Calculated properties

Calculations on rocksalt-structured AlN with 8.33% of its cation sites taken by Be and 8.33% by Ti (fully relaxed, single Al₄₀Be₄Ti₄N₄₈ SQS) with r2SCAN (remark: not checked against measurements) yield an a-axis lattice constant of 4.052 Å. With r2SCAN, we obtain for V_O with added H near the a-HfO₂/a-SiO₂ interface (model 2) (distance from interface 1 into the amorphous HfO₂: 1.0 Å) (remark: one site in one model; a lower structure may be missing; not checked against measurements) an energy required to remove the H atom to a free atom, with the Fermi level at midgap of amorphous HfO₂ of 3.14 eV. With PBEsol on r2SCAN geometries, we obtain for an extra Ir atom in amorphous LaAlO3 (charge 0, mean over cells' lowest sites) (remark: not checked against measurements; a learned potential made the glass) an insertion energy relative to bulk Ir of 3.61 eV and an E_sol (ref. free Ir atom) of -4.76 eV. With r2SCAN+rVV10, we obtain for Al,Nb-codoped polar orthorhombic HfO₂ (Pca2₁) with 6.25% Al and 6.25% Nb on the cation sites (in-plane cell vectors of the polar phase's (001) plane scaled by 0% biaxial strain, own orientation of lowest energy, one special quasi-random Hf₂₈Al₂Nb₂O₆₄ cell) an effective CN of O of 3.3 and a mean bond length around O of 2.105 Å. With HSE06, we obtain for B on Si's site near the interface of SiO2 on the polar faces of 4H-SiC (1.5 Å into the 4H-SiC from interface 2, the C face, (000-1), of 4H-SiC against SiO2, at a site bonded to 4 C) (remark: one site in one model; shallow levels aren't counted) a favored charge state with the Fermi energy at the 4H-SiC VBM of 1 e and a thermodynamically stable charge state with the Fermi level at the 4H-SiC CBM of -1 e. With RPBE on r2SCAN geometries, we obtain for a recoiling O atom in InGaZnO4 (layered, Ga/Zn-ordered structure, axes b < a < c, bonded to 2 Ga and 2 Zn, 182-atom cell at 0 K, kicked along [0.54 1 0.46], 52° from pointing at a bonded neighbour, on a line that passes 1.1 Å from the In atom 4.6 Å ahead, one trajectory after a recoil of 14.3 eV) (remark: not checked against measurements) a stored energy E_stored of the displacement damage after structural relaxation of 5.22 eV. Calculations on antipolar orthorhombic (Pbca) Hf0.5Zr0.5O2 with Be on 3.12% of the cation sites and compensating vacancies on 1.56% of the O sites (clamped to the polar phase's (111) plane at +2% biaxial strain, in its own lowest orientation, one quasi-random Zr16Hf15BeO63 cell) with LDA (remark: not checked against measurements) yield a pseudocubic short-axis length of 5.021 Å, an intermediate pseudocubic lattice constant of 5.065 Å and a largest of the three pseudocubic cell lengths of 5.245 Å. Calculations on the reaction H2* → 2 H* on Mo(321) precovered with 10.8 O per nm² (1.11 nm² cell) with rev-vdW-DF2 (remark: this method missed its lab check on clean surfaces' barriers; the clean surface's value is doubtful) yield a change in transition-state energy from the clean surface, with both energies relative to the gas of 0.08 eV. Calculations on the gas-phase oxidative addition Ru(dmbd)(CO)2 + CH3OH → RuH(CH3O)(dmbd)(CO)2 (dmbd: 2,3-dimethylbutadiene) with ωB97M-V//ωB97X-D3(BJ) (remark: this method missed its lab check on transition metals' reaction enthalpies; a species has a lower, rearranged form) yield a ΔH of reaction at 298 K of -3.4 kJ mol⁻¹, a reaction Gibbs energy ΔrG at 100 °C and 1 bar of 63.4 kJ mol⁻¹, a reaction Gibbs energy ΔrG at 200 °C and 1 bar of 81.0 kJ mol⁻¹, a reaction Gibbs energy ΔrG at 300 °C and 1 bar of 98.4 kJ mol⁻¹ and a reaction Gibbs energy ΔrG at 400 °C and 1 bar of 115.6 kJ mol⁻¹. With LAK on r2SCAN geometries, we obtain for an In atom (neighbours O at 2.01, 2.03, 2.24 and 2.43 Å; nearest metal In at 2.99 Å; 3.12 Å from the defect) with the most spin in its sphere at an O vacancy holding one H (charge 0; as H on metal; the missing O was bonded to 3 In; nearest metals In at 2.1 Å, In at 2.1 Å, In at 2.2 Å, In at 3.1 Å and Zn at 3.5 Å) in amorphous ternary oxide containing indium and zinc in a mole ratio of 5 to 1 (remark: not checked against measurements; a learned potential made the glass; the structure isn't a minimum in HSE06; it may ionize in a larger cell; the isotropic part lacks core polarization; this form is never the stable one in HSE06) a ¹¹⁵In Fermi contact hyperfine coupling of 2914 MHz, a ¹¹⁵In hyperfine coupling tensor principal component (smallest in magnitude) of 2816 MHz, an A_mid(¹¹⁵In) (hyperfine principal value of intermediate magnitude) of 2822 MHz and a largest-magnitude eigenvalue of the In-115 hyperfine matrix of 3105 MHz. Calculations on CO adsorbed on a fluorinated α-Al₂O₃(11̄02) surface bearing 8.2 terminal F/nm² and 8.2 bridging F/nm² (associative (non-dissociative) adsorption at 0.82 nm⁻²) with RPBE-D3//r2SCAN+rVV10 (remark: not checked against measurements; the surface is metastable, as it has a lower form) yield a ΔE_ads (negative means binding) of -0.15 eV. With PBEsol, we obtain for the band of the O-H stretch of OH bonded to Hf (one mode per cell) at the reacting site before the step O-HfCl2(OH)* + H2O → O-HfCl(OH)2* + HCl (earlier: HfCl4 binds at O-H and loses Cl as HCl, then H2O replaces the grafted group's Cl with OH, releasing HCl) on α-cristobalite SiO2(101) with 4.9 single silanols per nm² (1.6 nm² cell) an avg. bond length (stretching bonds) of 0.973 Å. With HSE06 on r2SCAN+rVV10 geometries, we obtain for sphalerite-type AlN with In and La occupying 8.33% and 8.33% of the cation sublattice, respectively (fully relaxed, single Al₄₀In₄La₄N₄₈ SQS) (remark: not checked against measurements) an energy above the wurtzite phase of 50.0 meV per formula unit. Calculations on the gas-phase ligand exchange TiHF3 + SiH4 → TiH2F2 + SiH3F with transition-state theory with Eckart tunneling on PW6B95-D3(BJ)//ωB97X-D3(BJ) (remark: not checked against measurements) yield a common logarithm of the high-pressure limiting rate coefficient in cm³ molecule⁻¹ s⁻¹ at 100 °C of -24.9, a common logarithm of the high-pressure limiting rate coefficient in cm³ molecule⁻¹ s⁻¹ at 200 °C of -22.3, a common logarithm of the high-pressure limiting rate coefficient in cm³ molecule⁻¹ s⁻¹ at 300 °C of -20.7 and a common logarithm of the high-pressure limiting rate coefficient in cm³ molecule⁻¹ s⁻¹ at 400 °C of -19.5. Calculations on an O atom (bonded to 1 Si at 1.58 Å and 1 Al at 1.74 Å with an angle of 142°; bonded to the added Al; 3.6 Å into the amorphous SiO2 from the electrode's outer plane) at Al on Si's site (3.0 Å into the amorphous SiO2 from the electrode's outer plane) in a stack of W(110)–amorphous SiO₂–W(110) junction with O added at an areal density of 1.8 nm⁻² with LAK ΔSCF on r2SCAN geometries (remark: atoms' shifts narrowly missed their lab check; one small model of the interface; the stack has a lower, rebuilt form; includes a wider rearrangement of the stack; the oxide's binding energies are probably too high) yield an O 1s CEBE (zero at EF, scale calibrated to one measured line) of 531.57 eV. Calculations on the recoil ejection of AlBr from the surface of initially clean Al(110) with 4.4 Br atoms added per nm² (outward-normal kick to the whole AlBr group incl. shared ligands, 7 Al-Al and 1 Br-Al bonds to the surface, Al 2.40 Å below the highest atom, 0.90 nm² cell, 0 K, single trajectory at 2.917 eV recoil) with r2SCAN molecular dynamics yield a force pulling the AlBr fragment back toward the surface at 280.56 fs of 0.29 eV/Å. With r2SCAN ΔSCF on r2SCAN+rVV10 geometries, we obtain for an N atom (in C8H24N4Ta; bonded to 2 C and Ta; N-C 1.44 to 1.46 Å, N-Ta 2.04 Å) of reacted Ta(NMe2)5 (split into C8H24N4Ta (on Rh) and C2H6N (on Rh)) on pristine rhodium (111) substrate (coverage 1.01 × 10¹⁴ cm⁻²) (remark: not checked against measurements; other products may be lower) a core-level N 1s binding-energy shift (relative to N bonded to 2 C and Ta in gaseous Ta(NMe2)5, a mean over 5 such atoms, after adding the adsorbate-free surface's work function) of 0.18 eV, an initial-state part of the N 1s shift (relative to N bonded to 2 C and Ta in gaseous Ta(NMe2)5, a mean over 5 such atoms, after adding the adsorbate-free surface's work function) of 2.16 eV and a final-state (screening) part of the N 1s shift (relative to N bonded to 2 C and Ta in gaseous Ta(NMe2)5, a mean over 5 such atoms, after adding the adsorbate-free surface's work function) of -1.98 eV. Calculations on the wet-etch step in which aqueous NH₂O⁻ cleaves GeH₃-H at the Ge-H bond (1 M etchant, +3 explicit H2O, direct reaction, no adduct formed) with DLPNO-CCSD(T)/CBS//B3LYP-D4 plus ωB97M-V/SMD solvation (remark: this method missed its lab check; a lower path may exist; ωB97M-V's barriers for Ge and SiGe are far above those from measured etch rates) yield a ΔG‡ at 25 °C (maximum rise in G from the reactants or any prior minimum) of 127.2 kJ mol⁻¹ and a log10 of the per-bond transition state theory rate in s⁻¹ at 25 °C in 1 M etchant of -9.5. Calculations on gaseous CoCp(C2Me2)(CO) (name: (2-butyne)(carbonyl)(cyclopentadienyl)cobalt) with binary-encounter-Bethe (BEB) theory on Hartree-Fock orbitals with an ωB97M-V threshold (remark: not checked against measurements; its ionization threshold is unsure) yield a maximum total ionisation cross section by electron impact of 25.7 Å² and an electron energy at the ionization cross section maximum of 84 eV. Calculations on the gas-phase proton-transfer reaction W(NH₂)₃Br₂ + NH₃ → W(NH₂)₄Br + HBr with ωB97M-V//ωB97X-D3(BJ) yield an Eckart tunnelling correction κ for the highest-energy TS at 100 °C of 1, an Eckart tunnelling correction κ for the highest-energy TS at 200 °C of 1, an Eckart tunnelling correction κ for the highest-energy TS at 300 °C of 1 and an Eckart tunnelling correction κ for the highest-energy TS at 400 °C of 1. With r2SCAN + transition-state theory, we obtain for H interstitial in amorphous Ga₂O₃ (180-atom model no. 8) (remark: a learned potential made the glass; the activation energy is too high, to judge by measurements) a log10 of the defect diffusion coefficient in cm²/s for charge state +1 at 100 °C of -18.3, a log10 of the defect diffusion coefficient in cm²/s for charge state +1 at 200 °C of -14.7, a log10 of the defect diffusion coefficient in cm²/s for charge state +1 at 300 °C of -12.4 and a log10 of the defect diffusion coefficient in cm²/s for charge state +1 at 400 °C of -10.8. Calculations on the reaction Ir(acac)(CO)2* + O* → Ir(CH3C(O)CC(CH3)O)(CO)2* + OH* on Ir(111) precovered with 7.4 O per nm² (1.61 nm² cell, acac: acetylacetonate) with RPBE//rev-vdW-DF2 (remark: the barrier may be far too high, as the path may not begin at the reactant's lowest pose) yield an ETS − EIS, with the reactants adsorbed separately as the initial state of 2.82 eV. Calculations on Be impurity in Ru (P6₃/mmc) with RPBE on r2SCAN geometries (remark: the same calculation in r2SCAN missed its lab check on differences between solutes) yield an activation energy for vacancy-mediated diffusion at equilibrium, referenced to the most stable site of 3.97 eV. Calculations on Ti on Si's site at the C core of the 30° Shockley partial in SiC (F-43m) (Burgers vector 1/6⟨112⟩, line along ⟨110⟩, glide plane (111), core structure: glide set, with its core atoms paired along the line, one defect per 12.3 Å of line) with r2SCAN (remark: this method missed its lab check in Si) yield an Eb to the dislocation (Eb > 0 attractive), EF − E_VBM = 0.49 eV of 0.75 eV and an Eb to the dislocation (Eb > 0 attractive), EF − E_VBM = 1.72 eV of 0.75 eV.